Computed values

a Si vacancy with added 4 H near the interface of nitrided SiO2 on 4H-SiC(11-20), 2.2 Å into the 4H-SiC from interface 1 / TASK (remark: one site in one model; one charge is only metastable; the same calculation in HSE06 missed its lab check) / E<sub>t</sub> − E<sub>v</sub> (+2/+1), 4H-SiC -0.73 eV / E<sub>t</sub> − E<sub>v</sub> (+2/0), 4H-SiC -0.84 eV / E<sub>t</sub> − E<sub>v</sub> (+1/0), 4H-SiC -0.94 eV